Compound & Symmetry & Case & Functional & Remark & Static permittivity \\
\hline
orthorhombic Li₃Cl₂At & Imm2 & (001) in-plane biaxial strain of +1.2% & DFT (PBEsol) & - & 6 \\
LuAlSi2O7 & C2 & - & DFT (PBEsol) & - & 11 \\
tetragonal NaMg₂AlS₄ & I4̄2m & (100) in-plane biaxial strain of -2.4% & DFT (PBEsol) & - & 7 \\
ScNbO4 & F-43m & - & DFT (PBEsol) & - & 5 \\
rhombohedral CsScTe₂ & R3̄m & - & DFT (PBEsol) & doubtful & 16 \\
hexagonal Cs₃AsO₄ & P6₃ & constrained to the Tl₃AsO₄ lattice & DFT (r2SCAN) & - & 6 \\
trigonal MgCa₂F₆ & P3̄1m & - & DFT (r2SCAN) & - & 7 \\
orthorhombic KHg₂InSe₄ & I222 & +4.5% [100]/[010] shear strain & DFT (r2SCAN) & - & 9 \\